r2SCAN run on SnZn2Ca5 in I4/mcm finished: net spin magnetisation including spin-orbit coupling = 0.43 μB per formula unit
r2SCAN run on WY3C3 in Cmcm finished: net spin magnetisation including spin-orbit coupling = 0.47 μB per formula unit
r2SCAN+rVV10 run on La2IBr2 in C2/m finished: net spin magnetisation including spin-orbit coupling = 0.21 μB per formula unit
r2SCAN+rVV10 run on HgPb2CsBr8 in P-1 finished: net spin magnetisation including spin-orbit coupling = 0.20 μB per formula unit
r2SCAN run on BiInNi6 in P4/mmm finished: net spin magnetisation including spin-orbit coupling = 0.27 μB per formula unit
r2SCAN run on Pa8HfS17 in C2/m finished: net spin magnetisation including spin-orbit coupling = 9.11 μB per formula unit
r2SCAN run on RuFe4Ta5 in P4/mmm finished: net spin magnetisation including spin-orbit coupling = 4.66 μB per formula unit
r2SCAN+rVV10 run on NiGd6Te2 in P-62m finished: net spin magnetisation including spin-orbit coupling = 47.29 μB per formula unit